Simulation summary

r2SCAN meta-GGA predicts that a thin film exposing the (001) face of Nb₈Pd intermetallic (t_film ≈ 14 Å, surface ∥ parent {110}_cubic, outermost Nb → Ta) has a density of states within about 0.2 eV of the Fermi level of 1.009 states/eV per atom. SevenNet-l3i5+D3(BJ) (machine-learned potential) gives the (001) surface of KSmF4 [Pnma] (7.7 Å film) a surface energy of 0.6 J/m². DFT-LDA gives the neutral point defect Te(Bi) (next to 2 Se and 4 Te) in a sheet of Bi₂Sb₄SeTe₈ (relative to the pure elements, supercell of 30 atoms) (remark: doubtful: it includes the strain energy of another functional's geometry) a formation energy of 1.3 eV. r2SCAN meta-GGA gives the magnesium mercury selenide MgHgSe₂ [#8] a volume of 28 Å³ per atom.